DFT results

compound; symmetry; case; theory; remark; result
monoclinic ZrO2; P21/c; Cl on O's site next to Hf on Zr's site, charge 0, spin 1/2, on the O site with 3 Zr at a mean 2.09 Å, about C1 symmetry, nucleus: Cl with 1 Hf at 2.42 Å, 2 Zr at 2.44 to 2.59 Å and 3 O at 2.65 to 2.70 Å, part of the defect, 2.44 Å from the atom with the most spin; hybrid DFT (HSE06); "the isotropic part lacks core polarization; in a test radical the isotropic part was over 25% off the all-electron value"; "smallest-magnitude principal value of the ³⁵Cl hyperfine tensor -2.09 MHz; chlorine-35 hyperfine interaction principal value of second-largest magnitude -2.93 MHz; largest-magnitude principal component of A(³⁵Cl) -3.62 MHz"
protolysis MoOF4 + (CH3)3CNH2 → MoO((CH3)3CNH)F3 + HF (gas phase); -; -; PBE0-D3(BJ)//ωB97X-D3(BJ); the same calculation in ωB97M-V missed its lab check on activation energies; enthalpy of activation at 298 K (singlet pathway, from separated reactants) 17.1 kJ mol⁻¹
Na-for-Zr substitution in amorphous ZrB2; -; averaged over sites; DFT (r2SCAN); "not checked against measurements; a learned potential made the glass"; substitution energy relative to bulk Na and bulk Zr 2.83 eV
elementary step Si2Cl6* → 2 SiCl3* on a CoSi(100) slab exposing both Co and Si and precovered with 3.4 CO/nm²; -; lateral cell area: 1.17 nm²; r2SCAN+rVV10//rev-vdW-DF2; "the same calculation in rev-vdW-DF2 missed its lab check on clean surfaces' barriers; any barrier to entering the layer is left out; only an estimate, as no saddle converged; the slab's lower magnetic state isn't used"; transition-state energy relative to the gas-phase reactant -0.25 eV
amorphous In-Ga-Zn-O (In:Ga:Zn = 3:1:1); -; In atom (bonded to 6 O at 2.13 to 2.22 Å), melt-quench model no. 7, without defects; HSE06 on r2SCAN geometries; "such values missed their lab check, which had only other elements; a learned potential made the glass"; C_Q(¹¹⁵In) -61 MHz
Ga2O3 (amorphous); -; O atom (neighbours Ga at 1.83 Å (which has 4 O), Ga at 1.89 Å (5 O), Ga at 2.01 Å (6 O)), defect-free, melt-quenched sample 6, broadened by 1 eV, energy scale aligned to the experimental peak of ZnO; LAK with a full core hole on r2SCAN geometries; "such values missed their lab check; a learned potential made the glass"; "E_onset (O K-edge, σ = 0.25 Mb) 532.78 eV; centre of gravity of the oxygen K-edge X-ray absorption spectrum over 528–548 eV 538.83 eV; O K-edge XAS peak position (1st of 2 peaks) 536.0 eV; O K-edge NEXAFS peak energy (2nd peak out of 2) 539.5 eV"
reaction Co(EtCp)2* + O* → Co(EtCp)* + cyclo[C(CH2CH3)(O)CHCHCHCH]* on Co(0001); -; -; harmonic transition-state theory on rev-vdW-DF2; "this method missed its lab check on barriers; the program warned about an electronic state; the path may rise further; only an estimate, as no saddle converged"; "log10(k_f/s⁻¹) at 200 °C, per site at unit coverages -4.4; log10(k_f/s⁻¹) at 300 °C, per site at unit coverages -1.5; log10(k_f/s⁻¹) at 400 °C, per site at unit coverages 0.6; base-10 logarithm of the per-site reverse rate constant in s⁻¹ at 300 °C and unit coverages -3.9"
molybdenum (Mo); Im-3m; randomly placed Ru atoms on Mo sites, N_defects/N_sites = 3.0/100; DFT (PBEsol); -; density of states at the Fermi level 0.68 states/(eV atom)